First-principles data

Calculations on gaseous BMe3(OH2) (name: aquatrimethylboron) with binary-encounter-Bethe (BEB) theory on Hartree-Fock orbitals with an ωB97M-V threshold (remark: not checked against measurements) yield a total electron ionization cross section at 12 eV of 0.494 Å², a total electron ionization cross section at 15 eV of 1.62 Å², a total electron ionization cross section at 20 eV of 4.69 Å², a total electron ionization cross section at 30 eV of 9.18 Å², a total electron ionization cross section at 50 eV of 12.9 Å² and a total electron ionization cross section at 70 eV of 13.7 Å².

With RPBE//rev-vdW-DF2, we obtain for ring opening of adsorbed cyclo[C(CH2CH3)(O)CHCHCHCH] to CH3CH2C(O)CHCHCHCH* on Ni(111) (remark: not checked against measurements) an energy of reaction with all species adsorbed separately of -0.07 eV.

Calculations on an adlayer of atomic F on Ru/Si-terminated CsCl-type RuSi(110) (0.97 nm² cell) with rev-vdW-DF2 (remark: not checked against measurements; the surface itself rearranges; at best metastable in rev-vdW-DF2) yield an integral formation energy per adsorbate at 10.3 nm⁻², referred to gaseous F2 of -3.33 eV.

Calculations on the isolated neutral F–Ru diatomic system (lowest electronic state found, relative to the separate atoms) with scalar-relativistic LDA (remark: not checked against measurements) yield an interaction energy ΔE_int at 0.2 Å of 7496.4 eV, an interaction energy ΔE_int at 0.25 Å of 4655.1 eV, an interaction energy ΔE_int at 0.3 Å of 3026.0 eV, an interaction energy ΔE_int at 0.35 Å of 2058.4 eV, an interaction energy ΔE_int at 0.4 Å of 1458.6 eV and an interaction energy ΔE_int at 0.45 Å of 1064.6 eV.

With HSE06 on r2SCAN geometries, we obtain for a Ga atom (bonded to 4 O; 2.60 Å from the defect) at interstitial H (charge -1; as a hydroxyl; nearest metals Ga at 2.3 Å, Zn at 2.5 Å, Ga at 2.6 Å, In at 2.8 Å and In at 2.8 Å) in amorphous In-Ga-Zn oxide (In:Ga:Zn = 3:2:1) (remark: such values missed their lab check; a learned potential made the glass; metals trap two of the electrons, and in HSE06 such forms are almost never as stable as charge +1; includes a lasting rearrangement of the glass) a C_Q(⁷¹Ga) of -21.4 MHz.

Calculations on the reaction Si-O + HF → Si-F + H-O of one molecule with one Si-O bond in amorphous SiO2 of low density (at one 1.61 Å bond picked as typical, with the attacked Si bonded to 4 O, and the leaving O to 2 Si at an angle of 146° to the bond) with transition-state theory on r2SCAN+rVV10 (remark: not checked against measurements; the glass is a bond-switching model; the attacked bond doesn't fully break; no tunnelling or back reaction) yield a common logarithm of the preexponential factor A in s⁻¹ (T = 25 °C, zero-point contribution included) of 12.8, a log₁₀ of the elementary-step rate constant in s⁻¹ once the molecule has reached the bond, at 400 °C of 2.7, a log10 of the rate in s⁻¹, normalized per bond, at the equilibrium gas loading for 1 bar and 400 °C of -1.3, a common logarithm of the preexponential factor A in s⁻¹ (T = 400 °C, zero-point contribution included) of 12.0, a log₁₀ of the elementary-step rate constant in s⁻¹ once the molecule has reached the bond, at 900 °C of 6.4 and a log10 of the rate in s⁻¹, normalized per bond, at the equilibrium gas loading for 1 bar and 900 °C of 1.5.

Calculations on the complex formed by N at an interstitial site and N at an interstitial site in monoclinic hafnium oxide (space group P21/c, #14) (charge 0, atom: N with 1 N at 1.14 Å and 3 Hf at 2.26 to 2.88 Å, part of the defect) with PBEsol ΔSCF on r2SCAN geometries (remark: such values missed their lab check) yield a N 1s core-level binding energy shift relative to substitutional N on the O site in charge state -1 of 5.01 eV.

Calculations on the aqueous [RuO3(OH)(H2O)]⁻ ion (trigonal bipyramidal, triplet) with B3LYP-D4/C-PCM with 12 explicit outer waters yield a mean Ru–O(oxido) bond length of 1.748 angstrom, a mean Ru–O(hydroxido) bond length of 1.980 angstrom, a mean Ru–O(aqua) distance of 2.176 angstrom, a ⟨nHB⟩ donated to outer-shell waters of 3 and a mean number of hydrogen bonds donated to the solute by outer-shell water molecules of 6.5.

With r2SCAN+rVV10, we obtain for the reaction O-H* + MoO2Cl2 → O-MoO2Cl* + HCl at a full inhibitor layer of iodoethane (bound by EtI + H* → C2H5* + HI; 4.5 per nm²) on amorphous Al2O3 surface with an OH density of 7.2 nm⁻² (1.11 nm² cell) (remark: an unconfirmed saddle; one patch of a glass that a learned potential made; the slab has a lower form) a reacting H–Cl bond distance at the saddle point of 1.56 angstrom, a reacting Mo–O bond distance at the saddle point of 2.30 angstrom, a reacting O–H bond distance at the saddle point of 1.20 angstrom and a reacting Mo–Cl bond distance at the saddle point of 3.07 angstrom.

With HSE06-D3(BJ)//r2SCAN+rVV10, we obtain for the reaction Ga* + 3 F* + 3 SiH4(g) → Ga vacancy + GaH3(g) + 3 SiH3F(g) at a top Ga atom (originally bonded to 3 F and 2 O) on fluorinated β-Ga2O3 (010) surface with an F coverage of 11.6 nm⁻² (1.37 nm² cell) (remark: r2SCAN+rVV10 missed its lab check on which materials etch; the surface is metastable, as it has a lower form) an energy of the overall reaction per atom removed of 2.87 eV.

With r2SCAN+rVV10, we obtain for the reaction pyrrole → C4H4N* + H* (by C-H scission) on clean Mo(110) (1.12 nm² cell) a Bader atomic charge of the Mo atom taking part in the reaction, at the transition state of 0.28 e, a Bader atomic charge of the C atom taking part in the reaction, at the transition state of -0.17 e and a Bader atomic charge of the H atom taking part in the reaction, at the transition state of -0.11 e.

Calculations on OH⁻-mediated Si–N bond scission in the SiCN model cluster Si(OH)3-NHSi(CH3)3 in water (3 further explicit waters, etchant at 1 mol/L, associative path) with ωB97M-V/SMD//B3LYP-D4 (remark: this method missed its lab check) yield a G(reactant complex) − G(separated reactants) at 25 °C of -4.5 kJ mol⁻¹, a G(TS1) − G(separated reactants) for Si–O formation at 25 °C of 42.2 kJ mol⁻¹, a Gibbs energy change from the separated reactants to the first intermediate (adduct) at 25 °C of 23.3 kJ mol⁻¹, a Gibbs free energy of the second transition state (H transfer) relative to the separated reactants at 25 °C of 51.9 kJ mol⁻¹, a ΔG(IM2) relative to isolated reactants (adduct, T = 25 °C) of 30.1 kJ mol⁻¹ and a free energy of the third transition state (Si-N bond breaking with hydrogen transfer) with respect to the isolated reactants at 25 °C of 33.0 kJ mol⁻¹.

Calculations on the gas-phase reaction Rh(hfac)(CO)2 → Rh(hfac)(CO) + CO (hfac: hexafluoroacetylacetonate) with optB88-vdW//PBE0-D3(BJ) (remark: not checked against measurements) yield a ΔH_rxn at 298 K of 226.5 kJ mol⁻¹.

With r2SCAN+rVV10, we obtain for polar orthorhombic (Pca21) Hf0.5Zr0.5O2 with Ca on 3.12% of the cation sites and compensating vacancies on 1.56% of the O sites ((001) film at +2% biaxial strain, one quasi-random Zr16Hf15CaO63 cell, single domain, axis 1 the long one and 3 along the polarization as counted from fluorite) a clamped-ion piezoelectric coefficient e33 of 0.55 C m⁻², an e33^int of -2.55 C m⁻² and a C33 (clamped-ion) of 411 GPa.

With r2SCAN, we obtain for the complex formed by Mg incorporated on the In sublattice and the In vacancy in cubic indium oxide (in the lowest form on its migration path) (remark: the pair may not be bound; a rival form or path lies close; an unsure charge correction; not checked against measurements) a relaxation volume in charge state -4 with the Fermi level at the valence band maximum of 7.0 Å³ and a V_rel (q = -4, EF = CBM) of -14.6 Å³.

Calculations on interstitial O near the interface of amorphous SiO2 on amorphous InGaZnO4 (3.0 Å into the amorphous InGaZnO4 from interface 2, bonded to 1 In + 1 O at charge +1, bonded to 3 In at charge -2) with r2SCAN (remark: one site in one model; one charge is only metastable; the glass itself may hold the carrier; includes a wider rearrangement of the stack; the same calculation in HSE06 missed its lab check) yield a (0/-1) charge transition level above the VBM of amorphous InGaZnO4 of 1.98 eV.

With HSE06 on r2SCAN geometries, we obtain for an O atom (bonded to 2 In and 1 Ga; 3.98 Å from the defect) at an O vacancy (charge 0; the missing O was bonded to 2 Ga and 1 Zn; nearest metals Ga at 1.3 Å, Zn at 1.9 Å, Ga at 2.5 Å, Ga at 3.1 Å and Zn at 3.4 Å) in amorphous InGaZnO4 (remark: such values missed their lab check; a learned potential made the glass) an oxygen-17 quadrupolar coupling C_Q of 4.12 MHz.

Calculations on AlMe3 adsorbed on bare Si(111), with adatoms and rest atoms (2×2) (coverage 0.65 per nm², reacted: split into AlC2H6 (on Si) and CH3 (on Si), 1 Al-C bond opened) with r2SCAN+rVV10 (remark: this method missed its lab check; counts from the monomer, though the vapour can be largely dimers; other products may be lower) yield a reactive adsorption energy relative to the gas-phase molecule (negative = exothermic) of -2.50 eV.

Calculations on the decomposition CH3N(CH3)CH2C(CH3)O* → CH3N(CH3)CHC(CH3)O* + H* over Ni-terminated δ-Ni2Si(100), indexed with b < a < c with RPBE//rev-vdW-DF2 yield an Ea from the adsorbed reactant of 0.91 eV and a transition-state energy referenced to the vapour-phase reactant of 0.38 eV.

Calculations on the reaction Pt(MeCp)(CH3)2* → Pt(MeCp)(CH3)* + CH3* on Pt(111) with harmonic transition-state theory on r2SCAN+rVV10//rev-vdW-DF2 (remark: the same calculation in rev-vdW-DF2 missed its lab check on barriers) yield a log10(k1/s⁻¹), forward step, T = 200 °C of 6.1, a log10(k1/s⁻¹), forward step, T = 300 °C of 7.3, a log10(k1/s⁻¹), forward step, T = 400 °C of 8.2 and a log10 of the backward rate constant in site⁻¹ s⁻¹ at 300 °C and unit coverages of 3.0.

Calculations on the isolated neutral Y–Pb diatomic system (lowest electronic state found, relative to the separate atoms) with scalar-relativistic Hartree-Fock (remark: not checked against measurements; lacks spin-orbit coupling, which matters here) yield an interaction energy ΔE_int at 1.8 Å of 15.05 eV, an interaction energy ΔE_int at 2 Å of 7.236 eV, an interaction energy ΔE_int at 2.2 Å of 3.458 eV, an interaction energy ΔE_int at 2.4 Å of 0.884 eV and an interaction energy ΔE_int at 2.6 Å of -0.499 eV.

With RPBE on r2SCAN geometries, we obtain for an extra Sn atom in amorphous Ta50N32O18 (relaxed from the largest voids, mean over sites) (remark: not checked against measurements; a learned potential made the glass) a solution energy with respect to elemental bulk Sn of 1.83 eV.

Calculations on the etch step *GeF + *O + HF(g) + H2O(g) → *GeF-F + *O-H + H2O(g) (HF splitting its H-F bond over GeF and O, with H2O as the proton's relay) on fluorinated rutile GeO2(110), with 5.6 terminal F and 5.6 bridging F per nm² (1.07 nm² cell) with HSE06-D3(BJ)//r2SCAN+rVV10 (remark: not checked against measurements; a higher saddle may lie on the way; other bonds change too; sensitive to the slab's thickness) yield a ΔE‡ relative to the adsorbed state of 1.94 eV, a ΔETS (relative to the separated reactants) of 1.12 eV, an Ea,rev (from an intermediate) of 0.13 eV and a max_(i<j) (Ej − Ei) along the reaction path, including desorption of 1.99 eV.

Calculations on Au incorporated on the W sublattice in tungsten disilicide (space group I4/mmm, #139) (rich limits set by the pure elements or spontaneous vacancies, ignoring other compounds) with PBEsol on r2SCAN geometries (remark: not checked against measurements; may not be converged with the cell's size) yield a dissolution energy of Au from bulk Au (W-rich) of 3.73 eV and a dissolution energy of Au from bulk Au (Si-rich) of 2.39 eV.

Calculations on the gas-phase reaction SnF4 + H2S → SnF3(SH) + HF with ωB97M(2)//PBE0-D3(BJ) (remark: not checked against measurements) yield a heat of reaction at 298 K (ΔH, negative if exothermic) of -25.9 kJ mol⁻¹.

Calculations on interstitial H next to interstitial H in 4H-SiC (space group P63mc) (4H polytype, charge 0, C3v symmetry, atom: the other of the defect's two H, with 1 H as neighbours) with r2SCAN yield an ωE (stiffest axis, all other atoms clamped) of 2918 1/cm, an Einstein wavenumber along the intermediate principal axis (all other atoms fixed) of 1197 1/cm and a single-atom vibrational frequency in the softest direction with all other atoms frozen of 1176 1/cm.

With ωB97X-D3(BJ), we obtain for gaseous ZnEt2(OMe2)⁻ (doublet, in loosely held pieces, anion of: (dimethyl ether)diethylzinc) (remark: more diffuse functions might bind the anion more; the ion is at best metastable) a Hirshfeld atomic charge of Zn of 0.04 e and a Hirshfeld spin density on Zn of 0.59.

With r2SCAN molecular dynamics, we obtain for one impact of a neutral 56 eV Ar atom on graphite(0001) (incident along the normal, on a line that passes 0.70 Å from C at the top and 0.72 Å from C at the top, slab at 0 K) (remark: one trajectory, not a mean) a deepest penetration of the argon projectile beneath the uppermost slab atom (negative if it stays above that atom) of 2.93 angstrom and a minimum over time of the distance from the projectile to the nearest C atom of 1.39 angstrom.

Calculations on the complex formed by F incorporated on the N sublattice and P incorporated on the N sublattice in hexagonal gallium nitride (charge 0) with r2SCAN yield a Ga Bader charge (one atom, 1.8 Å from the defect center) of 0.91 e, a mean QTAIM charge q(Ga) of 2 atoms 2.5 Å from the centre of the defect of 1.67 e, a N Bader charge (one atom, 2.6 Å from the defect center) of -1.60 e, a mean QTAIM charge q(Ga) of 2 atoms 2.7 Å from the centre of the defect of 1.44 e, a Ga Bader charge (one atom, 3.0 Å from the defect center) of 1.63 e and a mean QTAIM charge q(N) of 2 atoms 3.2 Å from the centre of the defect of -1.60 e.

Calculations on an unsupported 8-cation-layer ZrO2 (011) slab cleaved from the monoclinic P21/c phase (with 1 NH3 taken up on each face per 38 Å² cell) with one-shot HSE06 on r2SCAN+rVV10 orbitals and geometries (remark: not checked against measurements; sensitive to the arrangement of H; the k-mesh can miss a band edge) yield an ionization energy averaged over both surfaces of 6.61 eV, a mean of the top- and bottom-surface EAs of 1.41 eV and a computed electronic band gap (counting any surface states) of 5.20 eV.

Calculations on Zn interstitial in a-Ta50Si20N30 (relaxed from the largest voids, mean over sites) with r2SCAN (remark: this method missed its lab check; a learned potential made the glass; some hops don't start from their lowest state; some hops end in hardly any well; single hops understate the barrier to diffusion) yield a min Em (single hop) of 1.14 eV and a saddle-point energy of the lowest-barrier hop relative to bulk Zn of 1.98 eV.

With r2SCAN on r2SCAN+rVV10 geometries, we obtain for a C atom (bonded to 2 Ni and 3 Al of the surface) of reacted CF (split into C (on Al and Ni) and F (on Al)) on clean NiAl(110) surface (coverage 1.08 per nm²) (remark: other products may be lower) a C Bader charge (ground state) of -1.85 e, a Bader charge on C in the core-hole state, including the charge of the hole of -1.86 e and an adsorbate Bader electron gain in the core-hole state (overstates charge transfer) of 1.02.